{"formula": "SnNbS2Se2", "sg": "#10", "case": "-1.6% biaxial strain in the (100) plane", "xc": "PBE+D3(BJ)", "length of lattice vector a [Å]": 5.848, "lattice constant b [Å]": 3.523, "c [Å]": 6.430, "crystal density [g/cm^3]": 5.436, "mean nearest-neighbour distance [Å]": 2.527, "shortest Sn–X distance (X in the first shell) [Å]": 2.592}
{"formula": "ordered Mo0.5W0.5Te2", "case": "free-standing 2D crystal", "xc": "GGA-PBEsol", "calculated electronic band gap [eV]": 1.18}
{"formula": "ordered In0.25Ga0.75Sb", "sg": "#160", "case": "at 8 GPa", "xc": "PET-OMat-S (machine-learned potential)", "cell volume per atom [Å^3/atom]": 27.5}
{"formula": "OsMoTa2", "sg": "#225", "case": "+3% biaxial strain in the (001) plane", "xc": "GGA-PBE", "crystal density [g/cm^3]": 15.69, "mean nearest-neighbour distance [Å]": 2.815, "shortest Mo–X distance (X in the first shell) [Å]": 2.815, "longest Mo bond length in the first coordination shell [Å]": 2.815, "perpendicular strain ε⊥ along the (001) normal [%]": -1.694}
{"formula": "Rb2PbSnBr6", "sg": "P4/mmm", "xc": "GGA-PBE", "E_f [eV/atom]": -1.30}
{"formula": "SnCdSi2O7", "sg": "#5", "xc": "GGA-PBE", "electron band mass [m0]": 0.36}
{"formula": "PbSnGe2", "sg": "#160", "xc": "r²SCAN", "crystal density [g/cm^3]": 6.460, "mean nearest-neighbour distance [Å]": 2.678, "length of lattice vector a [Å]": 4.406, "c [Å]": 21.61, "average distance from the Pb site to its 4 nearest neighbors [Å]": 2.722}
{"formula": "HfZrRe2Si2", "sg": "P-62m", "xc": "GGA-PBEsol", "DOS within ~0.4 eV of EF [states/eV per atom]": 0.263}
{"formula": "Sn2Pb", "sg": "#3", "xc": "GGA-PBE", "remark": "doubtful: it includes the strain energy of another functional's geometry", "E_f [eV/atom]": 0.09}
{"formula": "CrNi3", "sg": "R-3m", "xc": "LDA (VWN)", "DOS within ~0.2 eV of EF [states/eV per atom]": 1.692, "mean magnitude of the group velocity on the Fermi surface [10⁵ m/s]": 2.179, "largest single-site spin moment (m_max) [Bohr magnetons]": 0.000}
{"formula": "ordered ZnTe0.25S0.25Se0.5", "sg": "#156", "case": "+2% biaxial strain in the (0001) plane, other dimensions held", "xc": "r²SCAN", "electron band mass [m0]": 0.15}
{"formula": "WO3 (tungstia)", "sg": "#221", "case": "-3% uniaxial strain along [001]", "xc": "SevenNet-l3i5 (machine-learned potential)", "energy relative to the unstrained structure [meV per atom]": 26.03, "tension-positive uniaxial stress [GPa]": -20.16}